crystal  case  functional  remark  biaxial strain of the CuBiP2Se6 layer [%]  magnitude of the electrostatic potential step across a lone CuBiP2Se6 layer on this lattice [V]  biaxial strain of the GaSe layer [%]
monolayer GaSe on a polar monolayer of CuBiP2Se6  √3×√3 on 1×1 cells, rotated by 30°, the polar layer strained to fit  r²SCAN+rVV10  not checked against measurements  -0.93  0.298  0.00